Computed values

RPBE//rev-vdW-DF2 run on the reaction Cu(acac)2* → Cu(acac)* + acac* on Al-terminated θ-CuAl2(001), acac: acetylacetonate (remark: this method puts whole depositions too far uphill; the surface itself rearranges) finished: reaction energy (each species adsorbed separately) = -1.33 eV
DFT-HSE06 run on rutile titanium dioxide in P42/mnm, substitutional Rh impurity at the Ti site, charge +2, spin 3/2, about C2 symmetry, nucleus: O with 3 Ti at 1.93 to 1.99 Å, 4.5 Å from the atom with the most spin, mean of 4 alike (remark: the ground state is unsure) finished: principal ¹⁷O hyperfine value (smallest in size) = 0.21 MHz, principal ¹⁷O hyperfine value (middle in size) = 0.29 MHz, principal ¹⁷O hyperfine value (largest in size) = -1.89 MHz, core-polarization part of the isotropic ¹⁷O hyperfine coupling = 0.52 MHz
PBE0-D3(BJ)/SMD//B3LYP-D4 run on H3PO4 attack on a SiF3-NHSi(CH3)3 cluster representing SiCN with Si–N bond rupture in aqueous medium, 3 additional explicit H₂O, etchant at 1 mol L⁻¹, associative reaction path (remark: this method missed its lab check; in ωB97M-V/SMD it lies below a neighboring minimum, so is no barrier from that side) finished: Gibbs energy of the first transition state relative to the separated reactants (Si-O forms, 25 °C) = 31.8 kJ/mol, Gibbs energy of the fourth transition state relative to the separated reactants (H transfer, 25 °C) = -32.2 kJ/mol
DD-RSH-CAM run on tetragonal BaTiO3 in P4mm, Pd on Ba's site (remark: the perfect host is probably unstable at 0 K; less sure for a partly filled d or f shell) finished: transition level above valence band (+2/+1) = 0.58 eV, transition level below conduction band (+2/+1) = 3.74 eV, transition level above valence band (+1/0) = 1.36 eV, transition level below conduction band (+1/0) = 2.96 eV, transition level above valence band (0/-1) = 3.10 eV, transition level below conduction band (0/-1) = 1.21 eV
DFT-HSE06 run on 4H-SiC in P63mc, C on Si's site next to vanadium (V, which isn't a vacancy) on Si's site, 4H polytype, charge 0, spin 1/2, on the quasi-cubic site of Si and the quasi-cubic site of Si, about C1 symmetry, nucleus: Si with 4 C at 1.87 to 1.89 Å, 3.06 Å from the atom with the most spin (remark: the isotropic part lacks core polarization) finished: principal ²⁹Si hyperfine value (smallest in size) = -33.3 MHz, principal ²⁹Si hyperfine value (middle in size) = -33.9 MHz, principal ²⁹Si hyperfine value (largest in size) = -40.0 MHz
DFT-PBEsol run on otherwise H-covered Si(110), band of the Si-H stretch of SiH bonded to three Si (2 modes per cell) beside the reacting site before the step BH3(g) → BH2* + H* (at two bonded surface atoms (bare Si and bare Si)), 1.3 nm² cell (remark: not checked against measurements; rough, from few k-points) finished: infrared intensity (per cell, summed over both in-plane directions) = 140 km/mol
rev-vdW-DF2 run on AlH(CH3)2 adsorbed on the Cl-precovered (5.9 nm⁻²), Al/Rh-terminated RhAl(110) surface, 1.01 nm² surface supercell (remark: a bond is so stretched that an adsorbate may be little more than its pieces; the layer rearranges into a higher form than its reference, and a lower one may exist; it may split as it lands) finished: shortest bond from adsorbate Al to surface Rh = 2.58 Å, shortest bond from adsorbate Al to surface Al = 2.87 Å, shortest bond from adsorbate C to surface Rh = 2.29 Å, shortest bond from adsorbate H to surface Rh = 1.64 Å, longest Al-C bond length within the adsorbate = 2.22 Å
PBEsol on r2SCAN geometries run on In atom occupying an Ta site in amorphous Ni50Ta50, site-averaged (remark: the same calculation in r2SCAN missed its lab check; a learned potential made the glass; only 2 sites gave a value; sites were chosen for an easy hop of the host's atom) finished: activation energy of the vacancy hop relative to Ta's own (barrier difference less binding) = -0.61 eV
one-shot HSE06 on r2SCAN+rVV10 orbitals and geometries run on a free-standing (111) film of 6 cation layers cut from polar orthorhombic (Pca21) ZrO2, polar axis c, with 1 × (OH⁻ added on the positive face and H⁺ added on the negative face), doped with 2 Al for Zr and 1 O vacancy per 46 Å² cell, dopants in the outermost cation layer at the polarization's positive face (remark: the same calculation in r2SCAN+rVV10 missed its lab check; includes a lasting rearrangement of the host) finished: segregation energy from the film's middle (negative if favorable) = -0.815 eV per Al
rev-vdW-DF2 run on reaction Ir(C2H4)2(Cp)* → Ir(C2H4)2* + (Cp)* on Ir(111) precovered with 7.4 O per nm², 1.61 nm² surface supercell (remark: the barrier may be far too high, as the path may not begin at the reactant's lowest pose; DFT didn't follow the whole path) finished: Ir-C distance in the transition state (breaking bond) = 2.12 Å, magnitude of the transition state's imaginary frequency (rigid slab) = 63 cm-1, net Bader charge on the adsorbate in the transition state = 0.63 e, zero-point correction to the forward barrier = -0.03 eV
HSE06 on r2SCAN geometries run on amorphous ternary oxide containing gallium and zinc in a mole ratio of 1 to 5, Zn atom (bonded to 4 O; 3.19 Å from the defect) at interstitial H (charge -1; as H on metal; nearest metals Zn at 1.7 Å, Zn at 1.7 Å, Ga at 2.9 Å, Zn at 3.2 Å and Zn at 3.2 Å) (remark: such values missed their lab check; a learned potential made the glass; usually not the lowest form at this charge) finished: quadrupole coupling C_Q of ⁶⁷Zn = 22.5 MHz
LAK on r2SCAN geometries run on In-Ga-Zn oxide (amorphous, 4:2:3 metal atomic ratio), O atom (bonded to 1 In and 3 Zn; 3.17 Å from the defect) at an O vacancy (charge 0; the missing O was bonded to 1 In, 1 Ga and 1 Zn; nearest metals Ga at 1.7 Å, Zn at 1.9 Å, In at 2.4 Å, Zn at 3.0 Å and Zn at 3.5 Å) (remark: such values missed their lab check; a learned potential made the glass) finished: quadrupole coupling C_Q of ¹⁷O = -1.52 MHz
DFT-r2SCAN run on amorphous ternary oxide containing gallium and zinc in a mole ratio of 1 to 1, Zn atom (bonded to 4 O; 2.50 Å from the defect) at interstitial H (charge +1; as a hydroxyl; nearest metals Ga at 2.4 Å, Zn at 2.5 Å, Ga at 2.6 Å, Zn at 3.1 Å and Zn at 3.1 Å) (remark: not checked against measurements; a learned potential made the glass; includes a lasting rearrangement of the glass; without the cell's charged background, about 0.2 eV higher per unit of positive charge; with the core hole its sign may differ) finished: initial-state Zn 1s binding-energy shift (relative to its element's mean in the defect-free film) = 0.10 eV, initial-state Zn 1s binding-energy shift (relative to the same atom without the defect) = 0.08 eV
r2SCAN+rVV10 run on hydroxylated α-Al2O3(0001), with 15.3 bridging OH per nm², band of the bend of OH bonded to two Al (the 2nd highest in wavenumber of 4 such; 2 modes per cell) at the reacting site before the step Ru(chd)(CO)3 → Ru(chd)(CO)2* + CO (chd = 1,3-cyclohexadiene), 1.4 nm² cell (remark: not checked against measurements) finished: infrared intensity (per cell, field normal to the surface) = 16 km/mol
r2SCAN+rVV10 run on one CH4 molecule on suspended single-layer hexagonal BN containing an 16-atom vacancy of four rings fused as in pyrene, with 10 edge atoms each passivated by a single H, relaxed defect has inequivalent sides, one taken as the top (remark: r2SCAN+rVV10 missed its lab check on the few such cases measured; the top lies outside the opening, and another way may avoid it) finished: barrier to pass through the sheet from its physisorption well on the way in from above = 0.082 eV
r2SCAN molecular dynamics run on fluorinated monoclinic HfO2(-111) at a coverage of 18.3 F nm⁻², one impact of a neutral 50 eV Ar atom, 75° from the surface normal, b = 0.66 Å from F (1.8 Å above the top) and b = 1.29 Å from F (1.0 Å above the top), T_slab = 0 K, depth below the uppermost host atom, negative above (remark: one trajectory, not a mean) finished: kinetic energy of the projectile (at 0.8 fs) = 50.02 eV, kinetic energy of the projectile (at 5 fs) = 49.98 eV, kinetic energy of the projectile (at 9.2 fs) = 49.87 eV, kinetic energy of the projectile (at 13.4 fs) = 49.76 eV, kinetic energy of the projectile (at 17.6 fs) = 49.81 eV, kinetic energy of the projectile (at 21.8 fs) = 49.92 eV
PBEsol on rescaled r2SCAN geometries run on Cu (copper) in Fm-3m, Ta-Ta pair (Ta on Cu's site), supercell with 108 lattice sites (remark: the same calculation in r2SCAN missed its lab check on indium's pairs in Cu and Ag; the interaction reaches far, so further shells and periodic images may matter) finished: binding energy (of the most stable configuration found, positive if they attract) = 0.176 eV
RPBE//rev-vdW-DF2 run on reaction Rh(MeCp)(chd)* → Rh(cyclo[CH2CHCHCHCHCH])(MeCp)* + H* on Rh(211) precovered with 1.7 (MeCp) per nm², 1.78 nm² cell, chd: 1,3-cyclohexadiene (remark: an adsorbed state may be short-lived; the layer has a lower arrangement that the search missed; the barrier may be too high, as the path starts above the reactants' lowest state; the saddle has no imaginary mode on a rigid slab; DFT didn't follow the whole path; the reactant is unbound in this method, so this means little) finished: activation barrier from the adsorbed reactant = 1.96 eV
r2SCAN+rVV10 on rescaled rev-vdW-DF2 geometries run on outward diffusion of H at the Mo/Si-terminated tetragonal MoSi2(110) surface, the most weakly bound atom of an adsorbed layer of 9.3 H atoms/nm² (5 per cell), with the others left on the surface, from its most stable site up to 2.15 Å deep to that on the surface (remark: not checked against measurements) finished: overall barrier (without zero-point energy) = 0.25 eV
B3LYP-D4/C-PCM run on the first transition state in the aqueous oxidation of the Si-Si bond of SiH(OSiH3)(SiH3)-SiH3 (a cluster model of silicon's native oxide) by H2SO5, 3 further explicit waters, etchant at 1 mol/L, its parts already together, multistep oxidation; at this point: Si-O forms and H transfer finished: Si-Si distance (bond to the leaving group) = 2.346 Å, magnitude of the imaginary frequency = 118 cm-1, Si-O distance (forming bond) = 2.358 Å, angle between the forming bond and the bond to the leaving group = 77 degrees
r2SCAN+rVV10 run on TMS-functionalized amorphous SiO2 with 2.1 O-TMS groups/nm² and 2.1 OH groups/nm², etch step (*O)3Si(OSi(CH3)3) + HF(g) + NH3(g) → (*O)2SiF(OSi(CH3)3) + *OH + NH3(g) (HF breaking the Si-O back bond, with NH3 as the proton's relay), four-coordinate Si site, Si-O = 1.59/1.61/1.65/1.65 Å in the initial state, 1.61 Å bond dissociates, 1.45 nm² periodic cell (remark: one patch of a glass that a learned potential made; one site of one small amorphous model) finished: length of the new Si-F bond in the product = 1.57 Å, length of the new O-H bond in the product = 0.96 Å
optB86b-vdW on r2SCAN geometries run on TiSi2 in Fddd, dissolved Be, rich limits set by the pure elements or spontaneous vacancies, ignoring other compounds (remark: the same calculation in r2SCAN missed its lab check) finished: equilibrium activation energy of diffusion by Si vacancies, from its most stable site (Ti-rich) = 2.36 eV, equilibrium activation energy of diffusion by Si vacancies, from its most stable site (Si-rich) = 3.41 eV
CCSD(T)//ωB97X-D3(BJ) run on the gas-phase dissociation TaCl4(OMe) → TaCl3(OMe) + Cl (remark: not checked against measurements) finished: bond dissociation energy at 0 K = 3.92 eV
rev-vdW-DF2 run on N adsorbate on a stepped Mo(321) slab, least strongly bound atom of the N adlayer (10.8 nm⁻², 6 per cell), lowest-energy site, other adatoms remaining on the surface finished: largest displacement of a host atom (in the cell, from all its N atoms together) = 1.09 Å, strain energy of the host lattice (in the cell, from all its N atoms together) = 4.87 eV